HSE06 on r2SCAN geometries gives a Ga atom (neighbours O at 1.82, 1.92 and 1.95 Å; H at 1.95 Å; nearest metal Zn at 2.70 Å; 1.69 Å from the defect) with the most spin in its sphere at an O vacancy holding one H (charge 0; as H on metal; the missing O was bonded to 2 Ga and 1 Zn; nearest metals Ga at 1.7 Å, Zn at 1.9 Å, Ga at 1.9 Å, Ga at 2.9 Å and Zn at 3.5 Å) in amorphous In-Ga-Zn oxide (In:Ga:Zn = 1:3:2) (remark: not checked against measurements; a learned potential made the glass; this method's Ga and In couplings were 30 to 70% too small in two measured radicals; the isotropic part lacks core polarization; this form is never the stable one in HSE06) an a_iso for ⁶⁹Ga of 2351 MHz, a smallest-magnitude ⁶⁹Ga A-tensor principal value of 2281 MHz, a principal ⁶⁹Ga HFCC (middle in magnitude) of 2285 MHz and a gallium-69 principal hyperfine parameter A of largest magnitude of 2487 MHz.
r2SCAN predicts that a Ga atom (neighbours O at 1.81, 1.84 and 1.96 Å; nearest metal Ga at 2.98 Å; 1.98 Å from the defect) with the most spin in its sphere at an O vacancy (charge +1; the missing O was bonded to 1 In, 2 Ga and 1 Zn; nearest metals Ga at 2.0 Å, In at 2.4 Å, Ga at 2.5 Å, Ga at 2.8 Å and Zn at 2.9 Å) in amorphous InGaZnO4 (remark: not checked against measurements; a learned potential made the glass; it may ionize in a larger cell; this method's Ga and In couplings were 30 to 70% too small in two measured radicals; the isotropic part lacks core polarization; this form is never the stable one in HSE06) has an a_iso for ⁶⁹Ga of 2269 MHz, a smallest-magnitude ⁶⁹Ga A-tensor principal value of 2206 MHz, a principal ⁶⁹Ga HFCC (middle in magnitude) of 2208 MHz and a gallium-69 principal hyperfine parameter A of largest magnitude of 2395 MHz.
HSE06 on r2SCAN geometries gives a Ga atom (neighbours O at 1.81, 1.81 and 1.86 Å; nearest metal In at 2.83 Å; 3.08 Å from the defect) at an O vacancy holding one H (charge 0; as H on metal; the missing O was bonded to 3 Ga; nearest metals Ga at 1.8 Å, Ga at 2.0 Å, Ga at 2.3 Å, In at 2.9 Å and Zn at 3.1 Å) in amorphous In-Ga-Zn-O (In:Ga:Zn = 1:4:1) (remark: not checked against measurements; a learned potential made the glass; the structure isn't a minimum in HSE06; this method's Ga and In couplings were 30 to 70% too small in two measured radicals; the isotropic part lacks core polarization; this form is never the stable one in HSE06) an a_iso for ⁶⁹Ga of 239 MHz, a smallest-magnitude ⁶⁹Ga A-tensor principal value of 204 MHz, a principal ⁶⁹Ga HFCC (middle in magnitude) of 207 MHz and a gallium-69 principal hyperfine parameter A of largest magnitude of 304 MHz.
HSE06 on r2SCAN geometries gives a Ga atom (neighbours O at 1.83, 1.85, 1.87 and 1.89 Å; nearest metal Ga at 3.07 Å; 4.64 Å from the defect) at an O vacancy (charge +1; the missing O was bonded to 3 Ga; nearest metals Ga at 1.8 Å, Ga at 1.9 Å, Ga at 2.5 Å, Zn at 3.1 Å and Ga at 3.4 Å) in a-GaZnO (Ga:Zn = 5:1) (remark: not checked against measurements; a learned potential made the glass; this method's Ga and In couplings were 30 to 70% too small in two measured radicals; the isotropic part lacks core polarization; this form is never the stable one in HSE06) an a_iso for ⁶⁹Ga of 52.6 MHz, a smallest-magnitude ⁶⁹Ga A-tensor principal value of 49.6 MHz, a principal ⁶⁹Ga HFCC (middle in magnitude) of 49.7 MHz and a gallium-69 principal hyperfine parameter A of largest magnitude of 58.6 MHz.
LAK on r2SCAN geometries gives a Ga atom (neighbours O at 1.93, 1.94, 1.97, 1.97 and 1.98 Å; nearest metal Ga at 2.84 Å; 2.22 Å from the defect) at interstitial H (charge 0; as unbonded H; nearest metals Ga at 2.2 Å, Ga at 2.9 Å, Ga at 3.0 Å, Ga at 3.1 Å and Ga at 3.1 Å) in a-InGaO (In:Ga = 1:5) (remark: a learned potential made the glass; the isotropic part lacks core polarization; this form is never the stable one in HSE06) an a_iso for ⁶⁹Ga of -117 MHz, a smallest-magnitude ⁶⁹Ga A-tensor principal value of -100 MHz, a principal ⁶⁹Ga HFCC (middle in magnitude) of -125 MHz and a gallium-69 principal hyperfine parameter A of largest magnitude of -126 MHz.
HSE06 on r2SCAN geometries predicts that a Ga atom (neighbours O at 1.83, 1.83, 1.87 and 1.87 Å; nearest metal Ga at 2.94 Å; 2.49 Å from the defect) at an O vacancy holding two H (charge +1; as two H on metals; the missing O was bonded to 2 Ga and 2 Zn; nearest metals Ga at 2.2 Å, Zn at 2.4 Å, Ga at 2.4 Å, Zn at 2.6 Å and Ga at 3.6 Å) in a-GaZnO (Ga:Zn = 2:1) (remark: a learned potential made the glass; this method's Ga and In couplings were 30 to 70% too small in two measured radicals; the isotropic part lacks core polarization; this form is never the stable one in HSE06) has an a_iso for ⁶⁹Ga of -31.4 MHz, a smallest-magnitude ⁶⁹Ga A-tensor principal value of -30.8 MHz, a principal ⁶⁹Ga HFCC (middle in magnitude) of -31.4 MHz and a gallium-69 principal hyperfine parameter A of largest magnitude of -31.9 MHz.
HSE06 on r2SCAN geometries predicts that a Ga atom (neighbours O at 1.79, 1.81, 1.86 and 1.92 Å; nearest metal Zn at 2.86 Å; 4.04 Å from the defect) at an O vacancy (charge +1; the missing O was bonded to 1 Ga and 3 Zn; nearest metals Ga at 1.8 Å, Zn at 1.9 Å, Zn at 2.1 Å, Zn at 2.6 Å and Zn at 3.3 Å) in amorphous In-Ga-Zn oxide (In:Ga:Zn = 1:3:6) (remark: not checked against measurements; a learned potential made the glass; this method's Ga and In couplings were 30 to 70% too small in two measured radicals; the isotropic part lacks core polarization; this form is never the stable one in HSE06) has an a_iso for ⁶⁹Ga of 26.2 MHz, a smallest-magnitude ⁶⁹Ga A-tensor principal value of 24.5 MHz, a principal ⁶⁹Ga HFCC (middle in magnitude) of 24.7 MHz and a gallium-69 principal hyperfine parameter A of largest magnitude of 29.2 MHz.
LAK on r2SCAN geometries predicts that a Ga atom (neighbours O at 1.86, 1.88 and 1.88 Å; nearest metal Ga at 3.08 Å; 1.76 Å from the defect) with the most spin in its sphere at an O vacancy (charge +1; the missing O was bonded to 4 Ga; nearest metals Ga at 1.8 Å, Ga at 2.2 Å, Ga at 2.2 Å, Ga at 2.3 Å and Ga at 3.4 Å) in glassy Ga₂O₃ (remark: not checked against measurements; a learned potential made the glass; the isotropic part lacks core polarization; this form is never the stable one in HSE06) has an a_iso for ⁶⁹Ga of 3102 MHz, a smallest-magnitude ⁶⁹Ga A-tensor principal value of 3016 MHz, a principal ⁶⁹Ga HFCC (middle in magnitude) of 3018 MHz and a gallium-69 principal hyperfine parameter A of largest magnitude of 3272 MHz.
r2SCAN predicts that a Ga atom (neighbours O at 1.83, 1.84 and 1.90 Å; H at 1.79 Å; nearest metal Ga at 2.97 Å; 1.79 Å from the defect) with the most spin in its sphere at an O vacancy holding two H (charge +1; as H2; the missing O was bonded to 4 Ga; nearest metals Ga at 1.9 Å, Ga at 2.2 Å, Ga at 2.3 Å, Ga at 2.3 Å and Ga at 3.3 Å) in a-InGaO (In:Ga = 1:2) (remark: not checked against measurements; a learned potential made the glass; this method's Ga and In couplings were 30 to 70% too small in two measured radicals; the isotropic part lacks core polarization; this form is never the stable one in HSE06) has an a_iso for ⁶⁹Ga of 1786 MHz, a smallest-magnitude ⁶⁹Ga A-tensor principal value of 1720 MHz, a principal ⁶⁹Ga HFCC (middle in magnitude) of 1722 MHz and a gallium-69 principal hyperfine parameter A of largest magnitude of 1915 MHz.
HSE06 on r2SCAN geometries gives a Ga atom (neighbours O at 1.84, 1.86, 1.88 and 1.91 Å; H at 1.91 Å; nearest metal Zn at 2.87 Å; 1.91 Å from the defect) at interstitial H (charge 0; as H on metal; nearest metals Ga at 1.9 Å, In at 2.4 Å, In at 2.5 Å, In at 2.6 Å and Ga at 2.9 Å) in amorphous In-Ga-Zn oxide (In:Ga:Zn = 3:2:1) (remark: a learned potential made the glass; this method's Ga and In couplings were 30 to 70% too small in two measured radicals; the isotropic part lacks core polarization; this form is never the stable one in HSE06) an a_iso for ⁶⁹Ga of -213 MHz, a smallest-magnitude ⁶⁹Ga A-tensor principal value of -193 MHz, a principal ⁶⁹Ga HFCC (middle in magnitude) of -222 MHz and a gallium-69 principal hyperfine parameter A of largest magnitude of -224 MHz.
HSE06 on r2SCAN geometries predicts that a Ga atom (neighbours O at 1.80, 1.86 and 1.88 Å; H at 1.61 Å; nearest metal In at 3.02 Å; 1.61 Å from the defect) at an O vacancy holding one H (charge 0; as H on metal; the missing O was bonded to 1 In and 2 Ga; nearest metals Ga at 1.9 Å, In at 2.6 Å, Ga at 2.7 Å, In at 3.0 Å and In at 3.6 Å) in amorphous In-Ga-Zn-O (In:Ga:Zn = 1:2:1) (remark: not checked against measurements; a learned potential made the glass; this method's Ga and In couplings were 30 to 70% too small in two measured radicals; the isotropic part lacks core polarization; this form is never the stable one in HSE06) has an a_iso for ⁶⁹Ga of 227 MHz, a smallest-magnitude ⁶⁹Ga A-tensor principal value of 217 MHz, a principal ⁶⁹Ga HFCC (middle in magnitude) of 217 MHz and a gallium-69 principal hyperfine parameter A of largest magnitude of 246 MHz.
HSE06 on r2SCAN geometries predicts that the metal with the most spin at an O vacancy (charge +1) in a-InGaO (In:Ga = 1:1) (remark: not checked against measurements; a learned potential made the glass; this method's Ga and In couplings were 30 to 70% too small in two measured radicals; the isotropic part lacks core polarization; such forms are almost never the stable ones; some sites may ionize in a larger cell; some sites aren't minima in HSE06) has an isotropic ⁶⁹Ga hyperfine coupling (mean over 14 sites where that is Ga) of 1783 MHz, an isotropic ⁶⁹Ga hyperfine coupling (lowest of 14 sites where that is Ga) of 686 MHz, an isotropic ⁶⁹Ga hyperfine coupling (highest of 14 sites where that is Ga) of 3635 MHz, a scatter (1σ) of the isotropic ⁶⁹Ga hyperfine coupling (over 14 sites where that is Ga) of 825 MHz, an isotropic ⁶⁹Ga hyperfine coupling (mean over the 11 sites where it's bonded to 3 O) of 1882 MHz and an isotropic ⁶⁹Ga hyperfine coupling (mean over the 3 sites where it's bonded to 4 O) of 1421 MHz.
r2SCAN predicts that a Ga atom (neighbours O at 1.90, 1.91, 1.92, 1.95 and 2.12 Å; nearest metal In at 3.16 Å; 4.94 Å from the defect) at an O vacancy (charge +1; the missing O was bonded to 1 In, 1 Ga and 1 Zn; nearest metals Ga at 1.7 Å, Zn at 1.9 Å, In at 2.1 Å, In at 3.2 Å and Ga at 3.3 Å) in amorphous In-Ga-Zn-O (In:Ga:Zn = 4:2:3) (remark: not checked against measurements; a learned potential made the glass; this method's Ga and In couplings were 30 to 70% too small in two measured radicals; the isotropic part lacks core polarization; this form is never the stable one in HSE06) has an a_iso for ⁶⁹Ga of 45.8 MHz, a smallest-magnitude ⁶⁹Ga A-tensor principal value of 44.2 MHz, a principal ⁶⁹Ga HFCC (middle in magnitude) of 44.6 MHz and a gallium-69 principal hyperfine parameter A of largest magnitude of 48.8 MHz.
HSE06 on r2SCAN geometries predicts that a Ga atom (neighbours O at 1.83, 1.85 and 1.88 Å; nearest metal Zn at 2.68 Å; 3.48 Å from the defect) with the most spin in its sphere at an O vacancy holding one H (charge 0; as H on metal; the missing O was bonded to 2 Ga and 2 Zn; nearest metals Ga at 1.8 Å, Zn at 2.6 Å, Zn at 2.8 Å, Zn at 3.3 Å and Ga at 3.4 Å) in amorphous Ga-Zn oxide (Ga:Zn = 1:2) (remark: not checked against measurements; a learned potential made the glass; this method's Ga and In couplings were 30 to 70% too small in two measured radicals; the isotropic part lacks core polarization; this form is never the stable one in HSE06) has an a_iso for ⁶⁹Ga of 1528 MHz, a smallest-magnitude ⁶⁹Ga A-tensor principal value of 1453 MHz, a principal ⁶⁹Ga HFCC (middle in magnitude) of 1455 MHz and a gallium-69 principal hyperfine parameter A of largest magnitude of 1677 MHz.
HSE06 on r2SCAN geometries gives a Ga atom (neighbours O at 1.84, 1.93, 1.94, 1.98 and 2.11 Å; nearest metal Zn at 2.91 Å; 4.17 Å from the defect) at interstitial H (charge 0; as H on metal; nearest metals Zn at 1.7 Å, Zn at 1.8 Å, Zn at 3.0 Å, Zn at 3.1 Å and Zn at 3.3 Å) in a-GaZnO (Ga:Zn = 1:5) (remark: a learned potential made the glass; this method's Ga and In couplings were 30 to 70% too small in two measured radicals; the isotropic part lacks core polarization; this form is never the stable one in HSE06) an a_iso for ⁶⁹Ga of -27.3 MHz, a smallest-magnitude ⁶⁹Ga A-tensor principal value of -24.8 MHz, a principal ⁶⁹Ga HFCC (middle in magnitude) of -28.4 MHz and a gallium-69 principal hyperfine parameter A of largest magnitude of -28.6 MHz.
LAK on r2SCAN geometries gives a Ga atom (neighbours O at 1.85, 1.85 and 1.87 Å; nearest metal Zn at 2.89 Å; 1.87 Å from the defect) with the most spin in its sphere at an O vacancy (charge +1; the missing O was bonded to 1 In, 1 Ga and 1 Zn; nearest metals Ga at 1.9 Å, Zn at 2.1 Å, Zn at 2.6 Å, In at 3.0 Å and Ga at 3.7 Å) in amorphous In-Ga-Zn-O (In:Ga:Zn = 2:1:2) (remark: not checked against measurements; a learned potential made the glass; the isotropic part lacks core polarization; this form is never the stable one in HSE06) an a_iso for ⁶⁹Ga of 1631 MHz, a smallest-magnitude ⁶⁹Ga A-tensor principal value of 1557 MHz, a principal ⁶⁹Ga HFCC (middle in magnitude) of 1560 MHz and a gallium-69 principal hyperfine parameter A of largest magnitude of 1777 MHz.
HSE06 on r2SCAN geometries predicts that a Ga atom (neighbours O at 1.87, 1.88, 1.98 and 2.04 Å; nearest metal Ga at 2.80 Å; 1.64 Å from the defect) at an O vacancy (charge +1; the missing O was bonded to 1 Ga and 2 Zn; nearest metals Ga at 1.6 Å, Zn at 1.9 Å, Zn at 1.9 Å, Zn at 3.4 Å and Zn at 3.5 Å) in a-GaZnO (Ga:Zn = 1:1) (remark: not checked against measurements; a learned potential made the glass; this method's Ga and In couplings were 30 to 70% too small in two measured radicals; the isotropic part lacks core polarization; this form is never the stable one in HSE06) has an a_iso for ⁶⁹Ga of 675 MHz, a smallest-magnitude ⁶⁹Ga A-tensor principal value of 647 MHz, a principal ⁶⁹Ga HFCC (middle in magnitude) of 650 MHz and a gallium-69 principal hyperfine parameter A of largest magnitude of 729 MHz.
LAK on r2SCAN geometries predicts that a Ga atom (neighbours O at 1.89, 1.92, 1.95, 2.00 and 2.11 Å; nearest metal Zn at 2.81 Å; 4.25 Å from the defect) at interstitial H (charge 0; as H on metal; nearest metals Zn at 1.7 Å, Zn at 1.9 Å, Zn at 2.7 Å, In at 3.0 Å and Zn at 3.1 Å) in amorphous In-Ga-Zn-O (In:Ga:Zn = 3:1:2) (remark: a learned potential made the glass; the structure isn't a minimum in HSE06; the isotropic part lacks core polarization; this form is never the stable one in HSE06) has an a_iso for ⁶⁹Ga of 28.9 MHz, a smallest-magnitude ⁶⁹Ga A-tensor principal value of 25.1 MHz, a principal ⁶⁹Ga HFCC (middle in magnitude) of 26.3 MHz and a gallium-69 principal hyperfine parameter A of largest magnitude of 35.3 MHz.